DFT results

amorphous Si3N4 with 4.3 NH2 and 4.3 NH per nm², reaction OctPO3H2 → C8H18O3P* + H* (by O-H scission, opening one of the surface's Si-N bonds; OctPO3H2 = octylphosphonic acid), 2.33 nm² cell
functional: rev-vdW-DF2//r2SCAN+rVV10
remark: not checked against measurements; its edge-sharing tetrahedra may be unusually reactive; one patch of a glass that a learned potential made; the slab has a lower form
final-state energy with products adsorbed, relative to reactants at infinite separation: -1.88 eV

reaction Si(CH3)(OCH(CH2N(CH3)2)(CH3))* → dmap* + SiCH3* on Ni(111), dmap: 1-dimethylamino-2-propoxide
functional: optB88-vdW//rev-vdW-DF2
remark: not checked against measurements
energy change of the surface reaction, each species adsorbed on its own: 0.17 eV

surface reaction Al(CH$_3$)$_2$F_ads → Al(CH$_3$)F_ads + CH$_3$_ads at the Al/Ir-terminated (110) surface of IrAl
functional: optB88-vdW//rev-vdW-DF2
remark: this method puts whole depositions too far uphill
energy change of the surface reaction, each species adsorbed on its own: -0.22 eV

amorphous HfO2 with 6.7 OH per nm², reaction O-H* + SiMe3(NMe2) → O-SiMe3* + HNMe2 (SiMe3(NMe2) = (dimethylamino)trimethylsilane), 1.19 nm² cell
functional: r2SCAN+rVV10
remark: not checked against measurements; one patch of a glass that a learned potential made; other bonds change too
reaction energy between isolated reactants and isolated products: -0.52 eV
E$_{des}$ of the gaseous product: 0.64 eV

the reaction MoO(OH)Cl2* → MoO2Cl2* + H* on Si-terminated hexagonal MoSi2(10-11)
functional: r2SCAN+rVV10//rev-vdW-DF2
remark: this method puts whole depositions too far uphill
energy change of the surface reaction, each species adsorbed on its own: -0.82 eV

loss of one H atom from adsorbed CH$_3$C(CH)OH to the Ru(0001) surface, leaving CH$_2$C(CH)OH* and H*
functional: optB88-vdW//rev-vdW-DF2
remark: not checked against measurements
energy change of the surface reaction, each species adsorbed on its own: -0.06 eV

loss of one H atom from adsorbed CCHCHCCCH$_2$CC to the Ir(211) surface, leaving CCHCHCCCHCC* and H*
functional: RPBE//rev-vdW-DF2
remark: not checked against measurements
energy change of the surface reaction, each species adsorbed on its own: 0.23 eV

methyl-functionalized amorphous SiO$_2$ (model of SiOCH) with 2.8 Si-CH$_3$/nm² and 1.4 OH/nm², reaction O-H* + Ru(cymene)(chd) → O-Ru(cymene)(chd·H)* (Ru(cymene)(chd) = (1,3-cyclohexadiene)(p-cymene)ruthenium) at a full inhibitor layer of (dimethylamino)trimethylsilane (bound by SiMe3(NMe2) + H* → SiC3H9* + C2H7N; 0.7 per nm²), 1.45 nm² cell
functional: rev-vdW-DF2//r2SCAN+rVV10
remark: not checked against measurements; one patch of a glass that a learned potential made; the slab may have a lower form
final-state energy with products adsorbed, relative to reactants at infinite separation: -0.28 eV

surface reaction Mo(NH)Br(ads) → MoBr(ads) + NH(ads) on Mo/N-terminated β-Mo$_2$N(001)
functional: optB88-vdW//rev-vdW-DF2
remark: this method puts whole depositions too far uphill
energy change of the surface reaction, each species adsorbed on its own: 0.52 eV

splitting of chemisorbed CH$_3$OH into adsorbed CH$_2$OH and a hydrogen adatom on Al-terminated Al$_3$Ta(110)
functional: rev-vdW-DF2
remark: not checked against measurements
energy change of the surface reaction, each species adsorbed on its own: 0.39 eV

otherwise H-covered 4H-SiC(11-20), reaction SiCl2(g) → SiCl2* (addition to dangling bonds; one Si atom bonds to the bare site) at a bare Si atom, a neighbouring C bears H, 1.07 nm² cell
functional: r2SCAN+rVV10
remark: not checked against measurements
ΔE$_{rxn}$ from the separated reactants to the product: -1.88 eV

dissociation step Ni(PF$_3$)$_4$(ad) → Ni(PF$_3$)$_3$(ad) + PF$_3$(ad) on Ni/Si-terminated NiSi(111) precovered with 13.0 × 10¹⁴ Si atoms/cm², 1.54 nm² cell
functional: optB88-vdW//rev-vdW-DF2
remark: this method puts whole depositions too far uphill; the search may have missed a lower arrangement of the layer
energy change of the surface reaction, each species adsorbed on its own: -0.41 eV